Computed values

Formula, Symmetry, Method, ΔHf [eV per atom], experimental value
C12H20AuN3Se, P-1, r²SCAN+rVV10, -0.07, -
C₁₂H₁₁IO₄, "P1̄, No. 2", r²SCAN+rVV10, -0.25, -
tungsten ruthenium aluminum boride W₂Ru₅AlB₂, "P4/mbm, No. 127", r2SCAN, -0.40, -
intermetallic V₃Rh₂Pt₃, "Immm, No. 71", r2SCAN, -0.55, -
barium rhodium tin antimonide Ba₂Rh₄Sn₃Sb, "P4̄m2, No. 115", r2SCAN, -0.67, -
rubidium cadmium indium bromide RbCd₂InBr₆, "C2/c, No. 15", r²SCAN+rVV10, -1.12, -
chromium tin telluride CrSnTe₄, "Imma, No. 74", r²SCAN+rVV10, -0.24, -
calcium copper magnesium oxide CaCuMg₁₄O₁₆, "Pmmm, No. 47", r²SCAN+U, -2.88, -
intermetallic La₆CuAu₅, "Immm, No. 71", r2SCAN, -0.71, -
magnesium scandium hafnium nitride Mg₂ScHf₃N₆, "C2/m, No. 12", r2SCAN, -1.81, -
intermetallic La₆RhIrIn₂, "R3̄, No. 148", r2SCAN, -0.60, -
TiPt3, P63/mmc, r2SCAN, -0.91, -
scandium ruthenium indium germanide Sc₃RuIn₃Ge₂, "P6̄2m, No. 189", r2SCAN, -0.59, -
RhI₂Br, "C2/m, No. 12", r²SCAN+rVV10, -0.42, -
indium arsenide InAs₃, "R3̄m, No. 166", r2SCAN, -0.12, -
thulium iridium germanide TmIrGe, "Pnma, No. 62", r2SCAN, -1.06, -
scandium zirconium oxide Sc₄ZrO, "C2/c, No. 15", r2SCAN, -1.05, -
rubidium promethium thulium sulfide Rb₄Pm₃TmS₈, "R3̄m, No. 166", r²SCAN+rVV10, -2.15, -
actinium gallium tin oxide Ac₃Ga₅SnO₁₄, "P321, No. 150", r2SCAN, -2.66, -
YCu₂B₂C, "I4/mmm, No. 139", r2SCAN, -0.36, -
SrCu₂GeSe₄, "I222, No. 23", r2SCAN, -0.77, -
C17H11Br2NO2, P-1, r²SCAN+rVV10, -0.07, -
magnesium telluride MgTe, "P4/m, No. 83", r²SCAN+rVV10, -0.91, "MgTe (phase not stated): formation enthalpy -50 kcal/mol, or -1.08 eV/atom (298 K)"
YTaSi, P4/nmm, r2SCAN, -0.68, -
C₈H₅F, "P2₁, No. 4", r²SCAN+rVV10, 0.02, -
Rb2Cd2Te2Se, C2/m, r²SCAN+rVV10, -0.94, -
Mn2AgAu6, C2/m, r2SCAN, -0.18, -
Ba₆As₂P, "P2₁/c, No. 14", r²SCAN+rVV10, -1.06, -
rubidium potassium lithium bromide Rb₂KLiBr₄, "Imma, No. 74", r²SCAN+rVV10, -1.86, -
LaNiRhSbP, "P4/nmm, No. 129", r2SCAN, -0.93, -
Sr₇H₁₂At₂, "P6̄, No. 174", r2SCAN, -0.80, -
Mg3Rh2In, Cmmm, r2SCAN, -0.39, -